| Compound | Symmetry | Case | Method | Result |
|---|---|---|---|---|
| Ca3Co3Fe2O12 | No. 230 | double counting: fixed, kelvin: 600 | PBEsol+DMFT at 600 K with a fixed double counting, paramagnetic | maximum persistent local magnetic moment along one axis in the paramagnetic state (DMFT) 3.08 μB; maximum DMFT instantaneous local moment √⟨m_z²⟩ 3.33 μB |
| Sr3MnO5 | C2/c | - | r2SCAN+U | ΔEf -2.77 eV/atom |